Calculated properties

| Compound | Space group | Case | Theory | Result |
|---|---|---|---|---|
| Fe3Co7 | C2/m | (510) surface | r2SCAN+rVV10 | specific surface energy 2.9 J/m² |
| RbAlO2 | Fd-3m, No. 227 | - | r2SCAN | G 47 GPa; elastic modulus (E) 122 GPa |